3C-SiC [No. 216], +1.6% axial strain in the [110] direction
functional: HSE06@PBE
calculated bandgap: 2.1 eV
measured: unstrained SiC (β (cubic, 3C), F-43m): band gap 2.3 eV